{"compound": "W_i in amorphous SiO2", "system": "q = 0 e, averaged over the simulation cells", "method": "r2SCAN+rVV10 on r2SCAN geometries", "remark": "not checked against measurements; a learned potential made the glass; an electronic state is unsure; a lower path may be missing", "migration barrier over 10 Å from the lowest-energy site [eV]": 2.96}
{"compound": "cubic diamond (C)", "system": "Er on C's site, charge +1, no free-carrier scattering", "method": "r2SCAN + T-matrix and Boltzmann transport", "remark": "this method missed its lab check on dopants that give free carriers; may not be converged in the phonon mesh; rough, as its electronic state depends on the k-points; its structure depends on the supercell's size", "critical defect concentration for a 10% drop in κ_L at room temperature [per cm³]": 7.7e+17, "critical defect concentration for a 50% drop in κ_L at room temperature [per cm³]": 1e+19}
{"compound": "reaction CuCl* + Si(CH3)3* → Cu* + SiCl(CH3)3* on Cu(111)", "method": "optB88-vdW//rev-vdW-DF2", "remark": "the same calculation in rev-vdW-DF2 missed its lab check; the path's real top is probably higher; only an estimate, as no saddle converged", "activation energy relative to the separately adsorbed reactants [eV]": 1.66}
{"compound": "A-type La2O3", "system": "C dopant on an O site (C_O), net spin moment: 0 μB for charge +6, 1 μB for charge +5, metastable defect configuration for charge +6", "method": "HISS", "remark": "one charge is never the lowest (negative U); an unsure charge correction; the host also self-traps holes; such values missed their lab check", "luminescence band width at 0 K for capture of a hole by the defect with charge +5 [eV]": 0.76}
{"compound": "the reaction Ni(Me-amd)2(g) + 3 Al(CH3)3(g) → NiAl(s) + 2 Al(Me-amd)(CH3)2(g) + 5 CH3(g)", "system": "Me-amd: N,N'-dimethylacetamidinate", "method": "r2SCAN+rVV10//rev-vdW-DF2", "remark": "this method missed its lab check, putting depositions too far uphill", "ΔE_rxn (electronic) [eV]": 2.67, "reaction Gibbs energy at 200 °C with all gaseous species at partial pressures of 1 bar [eV]": 0.50, "reaction Gibbs energy at 300 °C with all gaseous species at partial pressures of 1 bar [eV]": 0.13, "reaction Gibbs energy at 400 °C with all gaseous species at partial pressures of 1 bar [eV]": -0.25}
{"compound": "amorphous In-Zn oxide (In:Zn = 1:5)", "system": "O atom (bonded to 1 In and 3 Zn at 1.94 to 2.23 Å), defect-free, quenched sample 3", "method": "HSE06 on r2SCAN geometries", "remark": "such values missed their lab check; a learned potential made the glass", "¹⁷O quadrupole coupling C_Q (eQV_zz/h) [MHz]": -2.44}
{"compound": "H interstitial close to the Si(111)/Si3N4 interface", "system": "distance to interface 1 = 0.6 Å, in a-Si3N4, CN(N) = 1 at q = +1, CN(Si) = 1 at q = -1", "method": "r²SCAN", "remark": "one site in one model; one charge is only metastable; the same calculation in HSE06 missed its lab check", "ε(+1/-1) − E_VBM, Si [eV]": 0.78}
{"compound": "gaseous CFCl2I", "system": "name: dichlorofluoroiodomethane", "method": "G0W0@ωB97X-D3(BJ)//ωB97X-D3(BJ)", "binding energy of occupied level 7 counted down from the HOMO, degenerate levels counted once [eV]": 17.6, "binding energy of occupied level 8 counted down from the HOMO, degenerate levels counted once [eV]": 18.1}
{"compound": "TiAl3", "space_group": "I4/mmm", "system": "Re migration by the vacancy mechanism, starting from Re on Al's site and a vacancy of Al, whose lowest pair has Re moved to Ti's site", "method": "RPBE on r2SCAN geometries", "remark": "the same calculation in r2SCAN missed its lab check", "activation energy for diffusion with a frozen-in vacancy concentration [eV]": 0.86}
{"compound": "Hf(NH3)I4(ads) → HfI4(ads) + NH3(ads) on mixed-terminated (Hf/N) HfN(100)", "method": "r2SCAN+rVV10//rev-vdW-DF2", "remark": "this method puts whole depositions too far uphill", "ΔE_r (each adsorbed species calculated separately) [eV]": -0.05}
{"compound": "Ag_i in amorphous W50Si20N30", "system": "relaxation started from the biggest holes in the network, averaged over sites", "method": "PBEsol on r2SCAN geometries", "remark": "not checked against measurements; a learned potential made the glass; the glass settled further at some sites", "E_sol (ref. bulk Ag) [eV]": 1.35}
{"compound": "SnSSe (S-Sn-Se from the bottom) on SnSe2 bilayer sliding from AbC AbC to AbC BcA stacking", "system": "sites labeled bottom to top, uppercase for anions and lowercase for cations, strained to the same lattice parameter", "method": "rev-vdW-DF2", "remark": "not checked against measurements", "unit cell length a [Å]": 3.797, "change in the electrostatic potential step (top vacuum minus bottom vacuum) [mV]": 106.0, "2D ferroelectric polarization (half the magnitude of the out-of-plane dipole change per area on switching) [pC/m]": 0.469}
{"compound": "HfO2", "space_group": "Pca21", "system": "Ta on Hf's site next to Zr on Hf's site, charge -1, spin 1, about C1 symmetry, nucleus: Zr with 7 O at 2.06 to 2.32 Å, part of the defect, 3.34 Å from the atom with the most spin", "method": "DD-PBE0 on HSE06 geometries", "remark": "the electron may be partly the host's own", "Voronoi spin population of the atom [electrons]": 0.058}
{"compound": "BaTiO3 perovskite with 1 W on Ti sites and 1 barium vacancy per 8 f.u.", "system": "stress-free R3m structure, most stable ordering found, pseudocubic frame with a ≤ b ≤ c", "method": "PBEsol", "remark": "the same calculation in r2SCAN+rVV10 missed its lab check; the cell is polar, so this may be a frozen ferroelectric's response", "a-axis soft-mode frequency [cm⁻¹]": 67, "soft-mode frequency along the b axis [cm⁻¹]": 67, "soft-mode frequency along the c axis [cm⁻¹]": 67, "fractional soft-mode contribution to ε_ion along a": 0.18, "relative weight of the soft mode in the phonon part of the permittivity (E ∥ b)": 0.18, "fraction of the c-axis ionic permittivity due to the soft mode": 0.18}
{"compound": "reaction of ClO⁻ with SiHF-Si in aqueous solution (Si-Si bond oxidation, (100)-like edge of a Si10 cage cluster capped with H)", "system": "3 extra explicit H2O, [etchant] = 1 M, multistep oxidation pathway", "method": "ωB97M-V/SMD//B3LYP-D4", "remark": "this method missed its lab check; only the oxidant's O transfer was searched, and its Cl transfer may be much faster", "effective activation Gibbs energy at 25 °C (maximum rise above the lowest preceding minimum, reactants included) [kJ mol⁻¹]": 36.7, "log10 of the reaction rate per bond in 1/s from the Eyring equation at 25 °C with 1 M etchant": 6.4, "decimal logarithm of the second-order Eyring rate coefficient per bond in dm³ mol⁻¹ s⁻¹ at 25 °C and infinite dilution": 6.4}
{"compound": "aqueous-phase oxidation of the Ge-Ge bond of GeH(OH)2-GeH3 (Ge cluster model) by H2O2 + NH3", "system": "3 more explicit waters, c(etchant) = 1 mol/L, etchant preassembled, oxidation in multiple steps", "method": "B3LYP-D4/C-PCM", "remark": "this method missed its lab check; ωB97M-V's barriers for Ge and SiGe are far above those from measured etch rates", "rise in G at 25 °C evaluated between the same two points as the ωB97M-V barrier [kJ mol⁻¹]": 90.7}